DFT results

compound & symmetry & functional & volume [Å³/atom] \\
\hline
AlGa3SbAs3 & #156 & GFN1-xTB (tight binding) & 24.6 \\